DFT results

Task: estimate the r2SCAN+rVV10 result for the reaction MoO2Cl2 → MoO2Cl* + Cl* at a full inhibitor layer of butanethiol (bound by BuSH + F* → C4H9S* + HF; 4.2 per nm²), less one molecule per cell, on a-HfO2 surface covered with fluorine at 6.7 atoms/nm² (1.19 nm² cell) (remark: an unconfirmed saddle; one patch of a glass that a learned potential made; the slab has a lower form).
Answer: reacting Mo···F separation at the transition state 2.27 Å, reacting Cl···Hf separation at the transition state 2.69 Å, reacting Mo···Cl separation at the transition state 2.99 Å and reacting F···Hf separation at the transition state 2.05 Å